Computed values

r²SCAN run on NiAuSn6 in R-3, (10-10) surface, 9.2 Å film finished: work function = 4.12 eV
PBEsol run on GaVO4 in Cmcm (remark: doubtful) finished: electron effective mass = 2.89 m_e
PBEsol run on CoCuAl2 in Fm-3m, neutral vacancy on the Co sublattice, 32-atom host supercell, chemical potentials taken from the elemental phases finished: formation energy = 0.86 eV
HSE06 run on Cs2AgRhF6 in Fm-3m, (110) facet, 12.4 Å thick film finished: ionization potential = 6.42 eV
optPBE-vdW run on BaNiGe in Cmce (remark: doubtful: it includes the strain energy of another functional's geometry) finished: formation energy = -0.52 eV/atom
PBEsol run on SrAgBiSe3 in P21/m, (010) facet, 4.2 Å thick film finished: electron affinity = 3.61 eV
HSE06 run on Bi2AsSe in R-3m, neutral As-on-Bi antisite, 28-atom cell, from the pure elements (remark: doubtful: it includes the strain energy of another functional's geometry) finished: formation energy = 0.28 eV
PBEsol run on Cd2Zn3S4Se in I-4m2, (100) surface, 7.9 Å film finished: ionization potential = 5.83 eV
HISS run on Sr2Mg2SiGe in P4mm finished: density of states within about 0.4 eV of the Fermi level = 0.041 states/eV per atom
TPSS run on WZnAl2 in I4/mmm, Ge-on-Al substitution, on 1 of 18 sublattice sites (remark: doubtful: it includes the strain energy of another functional's geometry) finished: substitution energy = 0.63 eV
optB88-vdW run on LiCu2Si in Fm-3m, (110) facet, 4.0 Å thick film finished: theoretical band gap = 0.00 eV
PBEsol run on Sc4GeO8 in C2/m, (110) facet, 8.9 Å thick film finished: theoretical band gap = 3.60 eV
r²SCAN run on Ta3Nb4C3N4 in P3m1, S substituting for N (site 3 of 4), 25% S finished: lattice constant a = 3.029 Å, lattice constant c = 20.70 Å, mean distance from the doped site to its 6 nearest neighbours = 2.494 Å, change in volume per atom = 5.776 %
HSE12 run on Sb6S2Te7 in C2/m finished: electron effective mass = 0.19 m_e
WC run on Au2Ag6Sb in Immm, (010) facet, 17.4 Å thick film finished: density of states within about 0.2 eV of the Fermi level = 0.320 states/eV per atom
PBEsol run on LaCu4In in F-43m finished: formation energy = -0.21 eV/atom